When an O atom (neighbours Ga at 1.90 Å (which has 5 O), In at 2.17 Å (6 O), In at 2.23 Å (4 O), In at 2.41 Å (5 O); 2.73 Å from the defect) at interstitial H (charge -1; as H on metal; nearest metals Zn at 1.7 Å, In at 1.8 Å, Zn at 2.8 Å, Ga at 3.1 Å and In at 3.2 Å) in amorphous indium gallium zinc oxide with an atomic ratio of In:Ga:Zn = 3:1:1 is calculated with LAK ΔSCF on r2SCAN geometries (remark: not checked against measurements; a learned potential made the glass; usually not the lowest form at this charge; without the cell's charged background, about 0.2 eV higher per unit of positive charge), the core-level O 1s binding-energy shift (relative to its element's mean in the defect-free film) is -0.03 eV.
We ran LAK ΔSCF on r2SCAN geometries on an O atom (bonded to 1 B at 1.35 Å, 1 Zr at 1.97 Å and 1 Ti at 2.13 Å; bonded to the added B; 1.7 Å into the monoclinic ZrO2(010) from the electrode's outer plane) at interstitial B (1.2 Å outside the electrode's outer plane) in a stack of monoclinic ZrO2(010) between TiN(001) electrodes with 5.5 more O per nm² (remark: atoms' shifts narrowly missed their lab check; one small model of the interface; includes a wider rearrangement of the stack) and found that its core-level O 1s binding-energy shift (relative to the same atom without the defect) is 1.89 eV.
We ran r2SCAN ΔSCF on an O atom (neighbours Ga at 1.83 Å (which has 4 O), Ga at 1.86 Å (5 O), In at 2.16 Å (6 O)) in amorphous indium gallium oxide with an atomic In:Ga ratio of 1:1 (pristine structure from quench run 6) (remark: not checked against measurements; a learned potential made the glass) and found that its core-level O 1s binding-energy shift (relative to its element's mean in the defect-free film) is 0.35 eV.
We ran PBEsol ΔSCF on HSE06 geometries on an O atom (bonded to 4 Zr at 2.11 to 2.50 Å; 2.1 Å from the defect's centre; 4.4 Å into the amorphous ZrO2 from the interface) at an O vacancy (charge +2; 5.5 Å into the amorphous ZrO2 from the interface) in a stack of amorphous ZrO2 on an amorphous Al2O3 substrate (remark: atoms' shifts narrowly missed their lab check; one small model of the interface; includes a wider rearrangement of the stack) and found that its core-level O 1s binding-energy shift (relative to the same atom without the defect) is 0.35 eV, its initial-state part of the O 1s shift (relative to the same atom without the defect) is 0.48 eV and its final-state (screening) part of the O 1s shift (relative to the same atom without the defect) is -0.13 eV.
We ran HSE06 ΔSCF on r2SCAN+rVV10 geometries on an O atom (bonded to H and C, and to In of the surface; donating an H bond to O) of intact adsorbed acetylacetone (enol) on bare bixbyite In2O3(111) (coverage 0.56 per nm²) (remark: not checked against measurements; at best metastable, as a reacted form is lower) and found that its core-level O 1s binding-energy shift (relative to O bonded to H and C in gaseous Hacac) is -1.30 eV.
We ran PBEsol ΔSCF on HSE06 geometries on an O atom (bonded to 1 Ga at 1.82 Å, 1 Zn at 1.98 Å and 1 In at 2.08 Å; 1.6 Å from the defect's centre; 3.0 Å into the amorphous InGa3Zn2O8 from the interface) at interstitial H (charge +1; 1.6 Å into the amorphous InGa3Zn2O8 from the interface) in a stack of amorphous Al2O3 on an amorphous InGa3Zn2O8 substrate (remark: atoms' shifts narrowly missed their lab check; one small model of the interface) and found that its core-level O 1s binding-energy shift (relative to the mean line inside the amorphous InGa3Zn2O8 without the defect) is 0.38 eV, its initial-state part of the O 1s shift (relative to the mean line inside the amorphous InGa3Zn2O8 without the defect) is 0.26 eV and its final-state (screening) part of the O 1s shift (relative to the mean line inside the amorphous InGa3Zn2O8 without the defect) is 0.12 eV.
We ran r2SCAN ΔSCF on r2SCAN+rVV10 geometries on an O atom (in HOZn; bonded to H and Zn, and to Zn of the surface) of the adsorbed product of the step O-ZnMe* + H2O → O-Zn(OH)* + CH4 (earlier: ZnMe2 binds at O-H and loses Me as CH4) on hydroxylated (0001) surface of wurtzite ZnO with 5.6 bridging OH groups per nm² (θ = 0.92 nm⁻²) (remark: not checked against measurements; the slab has an unscreened polarization field; the product may have lower forms) and found that its core-level O 1s binding-energy shift (relative to O bonded to 2 H in gaseous H2O) is -5.19 eV, its initial-state part of the O 1s shift (relative to O bonded to 2 H in gaseous H2O) is -1.73 eV and its final-state (screening) part of the O 1s shift (relative to O bonded to 2 H in gaseous H2O) is -3.46 eV.
We ran r2SCAN ΔSCF on an O atom (of a hydroxyl; neighbours Ga at 1.85 Å (which has 4 O), In at 2.15 Å (6 O); H at 0.974 Å; 0.97 Å from the defect) at interstitial H (charge +1; as a hydroxyl; nearest metals Ga at 2.4 Å, In at 2.6 Å, In at 2.7 Å, In at 3.0 Å and Ga at 3.1 Å) in amorphous indium gallium oxide with an atomic In:Ga ratio of 1:2 (remark: a learned potential made the glass; without the cell's charged background, about 0.2 eV higher per unit of positive charge) and found that its core-level O 1s binding-energy shift (relative to its element's mean in the defect-free film) is 1.79 eV.
When an O atom (of a hydroxyl; neighbours Zn at 1.97 Å (which has 4 O), Zn at 2.01 Å (4 O), Zn at 2.02 Å (4 O); H at 1.032 Å; 1.03 Å from the defect) at interstitial H (charge +1; as a hydroxyl; nearest metals Zn at 2.3 Å, Zn at 2.3 Å, Zn at 2.6 Å, Zn at 2.6 Å and Zn at 2.7 Å) in amorphous indium zinc oxide with an atomic In:Zn ratio of 1:5 is calculated with r2SCAN ΔSCF (remark: a learned potential made the glass; without the cell's charged background, about 0.2 eV higher per unit of positive charge), the core-level O 1s binding-energy shift (relative to its element's mean in the defect-free film) is 1.01 eV.
We ran PBEsol ΔSCF on r2SCAN+rVV10 geometries on an O atom (bonded to C; O-C 1.16 Å) of intact adsorbed dicobalt hexacarbonyl tert-butylacetylene on unpassivated germanium (100) in the p(2×2) tilted-dimer structure (θ = 0.78 nm⁻²) (remark: not checked against measurements; partly dissociated, with a bond stretched by over 18%) and found that its core-level O 1s binding-energy shift (relative to O bonded to C in gaseous CCTBA) is -2.52 eV.
We ran PBEsol ΔSCF on HSE06 geometries on an O atom (bonded to 1 Si at 1.72 Å and 2 Al at 1.87 to 1.96 Å; 2.3 Å from the defect's centre; 0.9 Å into the amorphous Al2O3 from the interface at the Si face (0001) of 4H-SiC) at an O vacancy (charge 0; 2.9 Å into the amorphous Al2O3 from the interface at the Si face (0001) of 4H-SiC) in a stack of Al2O3 on a 4H-SiC(0001) substrate (remark: atoms' shifts narrowly missed their lab check; one small model of the interface) and found that its core-level O 1s binding-energy shift (relative to the same atom without the defect) is 0.09 eV, its initial-state part of the O 1s shift (relative to the same atom without the defect) is 0.35 eV and its final-state (screening) part of the O 1s shift (relative to the same atom without the defect) is -0.26 eV.
We ran r2SCAN ΔSCF on Ge on Zr's site next to Y on Zr's site in monoclinic ZrO2 in P21/c (charge -1, atom: O with 1 Ge at 1.85 Å, 1 Zr at 2.15 Å and 1 Y at 2.29 Å, 1.8 Å from the defect) (remark: such values missed their lab check) and found that its core-level O 1s binding-energy shift (relative to the same site in the perfect crystal) is -0.16 eV, its core-level O 1s binding-energy shift (relative to the mean over O's sites in the perfect crystal) is -0.38 eV, its initial-state part of the O 1s shift (relative to the same site in the perfect crystal) is -0.26 eV and its final-state (screening) part of the O 1s shift (relative to the same site in the perfect crystal) is 0.10 eV.
We ran HSE06 ΔSCF on r2SCAN geometries on an O atom (neighbours Ga at 1.96 Å (which has 5 O), In at 2.22 Å (4 O), In at 2.25 Å (6 O), In at 2.27 Å (5 O); 2.55 Å from the defect) at an O vacancy holding one H (charge -1; as H on metal; the missing O was bonded to 3 In and 1 Ga; nearest metals In at 2.1 Å, In at 2.2 Å, Ga at 2.5 Å, In at 2.7 Å and In at 3.6 Å) in amorphous indium gallium oxide with an atomic In:Ga ratio of 3:1 (remark: not checked against measurements; a learned potential made the glass; it may ionize in a larger cell; metals trap two of the electrons, and in HSE06 such forms are almost never as stable as charge +1; without the cell's charged background, about 0.2 eV higher per unit of positive charge) and found that its core-level O 1s binding-energy shift (relative to its element's mean in the defect-free film) is 0.42 eV.
We ran r2SCAN ΔSCF on an O atom (neighbours Ga at 1.79 Å (which has 4 O), Zn at 1.94 Å (4 O), Ga at 2.00 Å (4 O); 2.64 Å from the defect) at interstitial H (charge -1; as H on metal; nearest metals Ga at 1.6 Å, Ga at 2.7 Å, Zn at 2.7 Å, Zn at 3.0 Å and Zn at 3.3 Å) in amorphous In-Ga-Zn oxide (In:Ga:Zn = 1:2:1) (remark: not checked against measurements; a learned potential made the glass; usually not the lowest form at this charge; without the cell's charged background, about 0.2 eV higher per unit of positive charge) and found that its core-level O 1s binding-energy shift (relative to its element's mean in the defect-free film) is -0.06 eV.
When an O atom (neighbours Zn at 1.95 Å (which has 4 O), In at 2.13 Å (5 O), In at 2.16 Å (5 O), In at 2.17 Å (6 O); 2.59 Å from the defect) at an O vacancy (charge 0; the missing O was bonded to 4 In; nearest metals In at 2.0 Å, In at 2.1 Å, In at 2.2 Å, In at 2.6 Å and Ga at 3.5 Å) in amorphous indium gallium zinc oxide with an atomic ratio of In:Ga:Zn = 3:1:2 is calculated with LAK ΔSCF on r2SCAN geometries (remark: not checked against measurements; a learned potential made the glass; includes a lasting rearrangement of the glass), the core-level O 1s binding-energy shift (relative to its element's mean in the defect-free film) is 0.01 eV.
We ran LAK ΔSCF on r2SCAN geometries on the O atom (of those within 4 Å) whose 1s level changes most at an O vacancy holding one H (charge +1) in amorphous gallium zinc oxide with an atomic Ga:Zn ratio of 1:2 (remark: not checked against measurements; a learned potential made the glass; without the cell's charged background, about 0.2 eV higher per unit of positive charge; some sites include a lasting rearrangement of the glass) and found that its core-level O 1s binding-energy shift (relative to its element's mean in the defect-free film, mean over 21 sites) is 0.20 eV, its core-level O 1s binding-energy shift (relative to its element's mean in the defect-free film, lowest of 21 sites) is -0.63 eV, its core-level O 1s binding-energy shift (relative to its element's mean in the defect-free film, highest of 21 sites) is 0.94 eV, its core-level O 1s binding-energy shift (relative to its element's mean in the defect-free film, mean over the 5 sites where it's bonded to 1 Ga and 2 Zn) is -0.02 eV and its core-level O 1s binding-energy shift (relative to its element's mean in the defect-free film, mean over the 10 sites where it's bonded to 1 Ga and 3 Zn) is 0.22 eV.
We ran r2SCAN ΔSCF on the (F_O + Mg_Ga) complex in β-Ga2O3 (charge 0, on the O site with 3 Ga at 1.84 to 1.94 Å and the Ga site with 6 O at 1.94 to 2.07 Å, atom: O with 2 Ga at 1.80 to 1.91 Å and 1 Mg at 2.00 Å, 2.0 Å from the defect) (remark: such values missed their lab check) and found that its core-level O 1s binding-energy shift (relative to the same site in the perfect crystal) is -0.56 eV, its core-level O 1s binding-energy shift (relative to the mean over O's sites in the perfect crystal) is -0.78 eV, its initial-state part of the O 1s shift (relative to the same site in the perfect crystal) is -0.70 eV and its final-state (screening) part of the O 1s shift (relative to the same site in the perfect crystal) is 0.14 eV.
We ran r2SCAN ΔSCF on an O atom (bonded to 1 Si at 1.64 Å and 2 W at 2.05 to 2.24 Å; 2.1 Å from the defect's centre; 1.3 Å outside the electrode's outer plane) at a W vacancy (in the electrode's outer plane) in a stack of W(110)/a-SiO2/W(110) MIM structure with 1.8 added oxygen atoms per nm² (remark: atoms' shifts narrowly missed their lab check; one small model of the interface; the stack has a lower, rebuilt form; the shift's zero is unsure by a few tenths of an eV) and found that its core-level O 1s binding-energy shift (relative to the mean line 3 to 5.5 Å from the metal in the amorphous SiO2 without the defect) is -1.02 eV.
We ran r2SCAN ΔSCF on an O atom (neighbours Zn at 1.88 Å (which has 3 O), In at 2.18 Å (5 O), In at 2.29 Å (6 O), In at 2.36 Å (6 O); 2.85 Å from the defect) at an O vacancy (charge +2; the missing O was bonded to 2 In and 1 Zn; nearest metals In at 2.4 Å, Zn at 2.5 Å, In at 2.6 Å, In at 3.3 Å and In at 3.6 Å) in amorphous In-Ga-Zn oxide (In:Ga:Zn = 10:1:1) (remark: not checked against measurements; a learned potential made the glass; the structure isn't a minimum in HSE06; includes a lasting rearrangement of the glass; without the cell's charged background, about 0.2 eV higher per unit of positive charge) and found that its core-level O 1s binding-energy shift (relative to its element's mean in the defect-free film) is 0.31 eV.
We ran HSE06 ΔSCF on HSE06+D3(BJ) geometries on an O atom (bonded to 3 Hf at 2.01 to 2.17 Å; 2.5 Å from the defect's centre; 4.1 Å into the amorphous HfO2 from the interface) at an O vacancy (charge 0; 3.2 Å into the amorphous HfO2 from the interface) in a stack of amorphous HfO2/monolayer WS2 stack (remark: atoms' shifts narrowly missed their lab check; one small model of the interface) and found that its core-level O 1s binding-energy shift (relative to the mean line inside the amorphous HfO2 without the defect) is -0.02 eV.
When a Re_Al center in alpha-Al2O3 in R-3c, #167 (charge +4, atom: O with 1 Re at 1.82 Å and 3 Al at 1.96 to 2.21 Å, 1.8 Å from the defect) is calculated with r2SCAN ΔSCF (remark: such values missed their lab check; less sure, as charge may have moved towards the hole), the core-level O 1s binding-energy shift (relative to the perfect crystal) is 2.76 eV and the final-state (screening) part of the O 1s shift (relative to the perfect crystal) is -1.51 eV.
When an O atom (bonded to C, and to Si of the surface) of intact adsorbed dicobalt hexacarbonyl tert-butylacetylene on bare Pnma-NiSi(010) (shortest cell edge along b) (θ = 0.44 nm⁻²) is calculated with r2SCAN ΔSCF on r2SCAN+rVV10 geometries (remark: not checked against measurements; the thin slab distorts; the surface is metastable, as it has a lower form; partly dissociated, with a bond stretched by over 18%; a bond of the surface opens), the core-level O 1s binding-energy shift (relative to O bonded to C in gaseous CCTBA, after adding the adsorbate-free surface's work function) is -2.43 eV, the initial-state part of the O 1s shift (relative to O bonded to C in gaseous CCTBA, after adding the adsorbate-free surface's work function) is -0.08 eV and the final-state (screening) part of the O 1s shift (relative to O bonded to C in gaseous CCTBA, after adding the adsorbate-free surface's work function) is -2.35 eV.
We ran r2SCAN ΔSCF on the O atom (of those within 4 Å) whose 1s level changes most at an O vacancy holding one H (charge -1; with two electrons trapped on metals) in amorphous indium gallium zinc oxide with an atomic ratio of In:Ga:Zn = 4:1:1 (remark: not checked against measurements; a learned potential made the glass; without the cell's charged background, about 0.2 eV higher per unit of positive charge; most sites may ionize in a larger cell; some sites aren't minima in HSE06; some sites include a lasting rearrangement of the glass; most sites are probably less stable than at charge +1) and found that its core-level O 1s binding-energy shift (relative to its element's mean in the defect-free film, mean over the 3 sites where it's bonded to 4 In) is -0.36 eV.
We ran HSE06 ΔSCF on HSE06+D3(BJ) geometries on an O atom (bonded to 4 Hf at 2.05 to 2.76 Å; 4.0 Å from the defect's centre; 3.9 Å into the amorphous HfO2 from the other interface) at interstitial H (charge -1; 6.6 Å into the amorphous HfO2 from the interface) in a stack of amorphous HfO2/monolayer WSe2 stack (remark: atoms' shifts narrowly missed their lab check; one small model of the interface; includes a wider rearrangement of the stack) and found that its core-level O 1s binding-energy shift (relative to the mean line inside the amorphous HfO2 without the defect) is -0.57 eV.
We ran r2SCAN ΔSCF on the O atom (of those within 4 Å) whose 1s level changes most at an O vacancy (charge 0) in amorphous phase of InGaZnO4 (3 K/ps quench) (remark: not checked against measurements; a learned potential made the glass; some sites may ionize in a larger cell; some sites include a lasting rearrangement of the glass) and found that its core-level O 1s binding-energy shift (relative to its element's mean in the defect-free film, mean over 31 sites) is -0.06 eV, its core-level O 1s binding-energy shift (relative to its element's mean in the defect-free film, lowest of 31 sites) is -0.78 eV, its core-level O 1s binding-energy shift (relative to its element's mean in the defect-free film, highest of 31 sites) is 0.98 eV, its scatter (1σ) of the core-level O 1s binding-energy shift (over 31 sites) is 0.44 eV and its core-level O 1s binding-energy shift (relative to its element's mean in the defect-free film, mean over the 5 sites where it's bonded to 1 In and 2 Ga) is 0.09 eV.
When an O atom (bonded to 1 Mo at 1.93 Å and 1 Hf at 1.98 Å with an angle of 111°; 2.4 Å from the defect's centre; 2.0 Å into the monoclinic HfO2(010) from the electrode's outer plane) at interstitial H (4.1 Å into the monoclinic HfO2(010) from the electrode's outer plane) in a stack of (010)-oriented monoclinic HfO2 between (110)-oriented molybdenum electrodes with an additional 5.6 oxygen atoms per square nanometre is calculated with r2SCAN ΔSCF (remark: atoms' shifts narrowly missed their lab check; one small model of the interface; includes a wider rearrangement of the stack; atoms move off their sites), the core-level O 1s binding-energy shift (relative to the same atom without the defect) is -1.26 eV.
We ran r2SCAN ΔSCF on an O atom (neighbours Zn at 1.89 Å (which has 4 O), Ga at 1.90 Å (5 O), Zn at 1.94 Å (4 O); 3.5 Å from the defect) at an O vacancy (charge 0; the missing O was bonded to 1 Ga and 3 Zn; nearest metals Zn at 1.6 Å, Ga at 1.6 Å, Zn at 2.4 Å, Zn at 2.4 Å and Ga at 3.2 Å) in amorphous Ga-Zn oxide (Ga:Zn = 1:5) (remark: not checked against measurements; a learned potential made the glass) and found that its core-level O 1s binding-energy shift (relative to its element's mean in the defect-free film) is -0.45 eV.
We ran PBEsol ΔSCF on HSE06 geometries on an O atom (bonded to 2 Al at 1.77 Å and 1 Ga at 2.01 Å; 2.3 Å from the defect's centre; 0.9 Å into the amorphous Al2O3 from the interface at the Ga face (0001) of Al0.25Ga0.75N) at interstitial H (charge -1; 0.3 Å into the amorphous Al2O3 from the interface at the Ga face (0001) of Al0.25Ga0.75N) in a stack of Al2O3 on Al0.25Ga0.75N(0001) (remark: atoms' shifts narrowly missed their lab check; one small model of the interface; the glass has partly ordered) and found that its core-level O 1s binding-energy shift (relative to the mean line inside the amorphous Al2O3 without the defect) is -0.90 eV, its initial-state part of the O 1s shift (relative to the mean line inside the amorphous Al2O3 without the defect) is -0.58 eV and its final-state (screening) part of the O 1s shift (relative to the mean line inside the amorphous Al2O3 without the defect) is -0.32 eV.
We ran r2SCAN ΔSCF on r2SCAN+rVV10 geometries on an O atom (bonded to H, and to Si of the surface) of intact adsorbed OH on a-SiO2 (4.1 Si-CH3/nm²) (θ = 0.69 nm⁻²) (remark: not checked against measurements; one small patch, and a learned potential made the glass; at best metastable, as a reacted form is lower; a bond of the surface opens) and found that its core-level O 1s binding-energy shift (relative to O bonded to 2 H in gaseous H2O) is -2.51 eV, its initial-state part of the O 1s shift (relative to O bonded to 2 H in gaseous H2O) is -0.43 eV and its final-state (screening) part of the O 1s shift (relative to O bonded to 2 H in gaseous H2O) is -2.08 eV.
When an O atom (neighbours Ga at 1.83 Å (which has 4 O), Zn at 1.95 Å (4 O), Zn at 1.98 Å (4 O); 2.85 Å from the defect) at an O vacancy with one H 3.9 Å away (charge -1; as H on metal; the missing O was bonded to 1 In, 2 Ga and 1 Zn; the metals nearest to the vacant site are Zn at 1.5 Å, Ga at 1.8 Å, Ga at 2.1 Å, Zn at 2.6 Å and In at 3.6 Å) in amorphous indium gallium zinc oxide with an atomic ratio of In:Ga:Zn = 2:3:1 is calculated with LAK ΔSCF on r2SCAN geometries (remark: not checked against measurements; a learned potential made the glass; metals trap two of the electrons, and in HSE06 such forms are almost never as stable as charge +1; without the cell's charged background, about 0.2 eV higher per unit of positive charge), the core-level O 1s binding-energy shift (relative to its element's mean in the defect-free film) is -0.42 eV.
When the (Zr_La + V_O) complex in hexagonal La2O3 (charge +1, on the O site with 6 La at 2.73 Å, atom: O with 1 Zr at 2.23 Å, 4 La at 2.68 to 2.80 Å and 2 O at 2.78 to 2.80 Å, 2.2 Å from the defect) is calculated with r2SCAN ΔSCF (remark: such values missed their lab check), the core-level O 1s binding-energy shift (relative to the same site in the perfect crystal) is 0.26 eV, the core-level O 1s binding-energy shift (relative to the mean over O's sites in the perfect crystal) is 0.00 eV, the initial-state part of the O 1s shift (relative to the same site in the perfect crystal) is 0.28 eV and the final-state (screening) part of the O 1s shift (relative to the same site in the perfect crystal) is -0.02 eV.
We ran HSE06 ΔSCF on an O atom (bonded to 3 Zn at 1.91 to 2.21 Å and 1 In at 2.17 Å; 3.7 Å from the defect's centre; 2.8 Å into the amorphous InGaZn4O7 from the interface) at an O vacancy with added 2 H (charge +2; 1.4 Å into the amorphous InGaZn4O7 from the interface) in a stack of amorphous HfO2 on amorphous InGaZn4O7 (remark: atoms' shifts narrowly missed their lab check; one small model of the interface; includes a wider rearrangement of the stack; atoms move off their sites) and found that its core-level O 1s binding-energy shift (relative to the same atom without the defect) is 0.23 eV.